Calculated properties

Calculations on δ-WN (P-6m2) with LDA yield an average DOS within approximately ±0.2 eV of the Fermi level of 0.484 states/eV per atom and a ⟨vF⟩ of 7.383 10⁵ m/s.